formula, space group, method, largest spin moment on one atom [μB]
BrCl15Li4Mn2Na8, P-4m2, DFT (PBEsol), 4.446